Computed values

Q: What does DFT-PBE give for HfCrSi (hafnium chromium silicide) in Pnma?
A: The unit-cell parameter a is 6.711 Å, the b is 3.452 Å and the lattice parameter c is 7.857 Å.

Task: estimate the DFT-PBEsol result for CsLaCl4 in R-3m (at 6 GPa).
Answer: unit-cell parameter a 4.812 Å, lattice parameter c 24.79 Å, ρ 4.144 g/cm³, mean NN distance 2.819 Å, minimum first-shell distance around Cs 3.139 Å and distance from cesium to the furthest atom in its first coordination sphere 3.376 Å

Task: estimate the DFT-PBE result for Al4As3P in P-43m.
Answer: unit-cell parameter a 5.674 Å, ρ 3.305 g/cm³ and mean NN distance 2.434 Å

Q: What does DFT-PBEsol give for RuNiSi2 (ruthenium nickel silicide) in P21?
A: The unit-cell parameter a is 4.559 Å, the b is 4.602 Å, the lattice parameter c is 4.560 Å, the ρ is 7.495 g/cm³, the mean NN distance is 2.368 Å and the β (conventional cell) is 90.03 degrees.

Task: estimate the DFT-PBE result for NbMoN2 (niobium molybdenum nitride) in P63/mmc.
Answer: unit-cell parameter a 2.889 Å, lattice parameter c 11.58 Å, ρ 8.603 g/cm³, mean NN distance 2.182 Å, minimum first-shell distance around Mo 2.155 Å and distance from molybdenum to the furthest atom in its first coordination sphere 2.155 Å

Task: estimate the DFT-PBE result for intermetallic Ti2TaRu3 in P4/mmm.
Answer: unit-cell parameter a 3.104 Å, lattice parameter c 9.372 Å, ρ 10.67 g/cm³ and mean NN distance 2.684 Å

Task: estimate the DFT-PBE result for CdHgSe2 in P3m1 (-0.75% uniaxial strain along [1-100]).
Answer: unit-cell parameter a 4.392 Å, lattice parameter c 7.213 Å, ρ 6.453 g/cm³, mean NN distance 2.694 Å, minimum first-shell distance around Se 2.686 Å and distance from selenium to the furthest atom in its first coordination sphere 2.716 Å

In experiments on unstrained HMnO2 (phase not stated), the density is 4.3 g/cm³.
Task: estimate the DFT (LDA) result for HMnO2 in P21/c (-1.5% uniaxial strain along [100]).
Answer: unit-cell parameter a 4.962 Å, b 4.745 Å, lattice parameter c 5.042 Å, ρ 5.363 g/cm³, mean NN distance 1.365 Å and minimum first-shell distance around O 1.163 Å

Q: What does DFT-PBE give for InAlN2 in P3m1?
A: The unit-cell parameter a is 3.336 Å, the lattice parameter c is 5.500 Å, the ρ is 5.318 g/cm³, the mean NN distance is 1.967 Å, the minimum first-shell distance around In is 2.115 Å and the distance from indium to the furthest atom in its first coordination sphere is 2.203 Å.

Task: estimate the DFT-PBE result for Ti3NiSi4 (titanium nickel silicide) in Pm (-0.75% uniaxial strain along [001]).
Answer: unit-cell parameter a 4.973 Å, b 3.852 Å, lattice parameter c 6.064 Å, ρ 4.599 g/cm³, mean NN distance 2.442 Å and minimum first-shell distance around Ti 2.500 Å

Task: estimate the DFT-PBE result for Cu2NiAl in F-43m (at 10 GPa).
Answer: unit-cell parameter a 5.674 Å, ρ 7.736 g/cm³, mean NN distance 2.457 Å and avg. NN distance at the Al site (8 neighbors) 2.457 Å

Q: What does DFT-PBEsol give for Ga8P3NAs4 in R3m?
A: The unit-cell parameter a is 7.681 Å, the lattice parameter c is 18.87 Å, the ρ is 4.982 g/cm³, the mean NN distance is 2.263 Å, the minimum first-shell distance around As is 2.377 Å and the distance from arsenic to the furthest atom in its first coordination sphere is 2.475 Å.

Q: What does DFT-PBE give for ZnBi2O6 (zinc bismuth oxide) in Pmn21?
A: The unit-cell parameter a is 7.986 Å, the b is 5.848 Å, the lattice parameter c is 5.413 Å, the ρ is 7.610 g/cm³, the mean NN distance is 2.107 Å and the minimum first-shell distance around Bi is 2.111 Å.

As measured, unstrained O2Ti (rutile, P42/mnm) has a = 4.58 Å and a density of 4.17 g/cm³ (given as specific gravity).
Q: What does DFT-PBE give for rutile O2Ti in P42/mnm (-1.2% uniaxial strain along [001])?
A: The unit-cell parameter a is 4.666 Å, the lattice parameter c is 2.932 Å, the ρ is 4.155 g/cm³, the mean NN distance is 1.951 Å, the minimum first-shell distance around O is 1.951 Å and the distance from oxygen to the furthest atom in its first coordination sphere is 2.011 Å.

Task: estimate the DFT-PBE result for AsIn2P in P3m1.
Answer: unit-cell parameter a 4.284 Å, lattice parameter c 7.041 Å, ρ 4.979 g/cm³ and mean NN distance 2.608 Å

Task: estimate the DFT-PBE result for Cr5B2P in I4/mcm.
Answer: unit-cell parameter a 5.541 Å and lattice parameter c 10.30 Å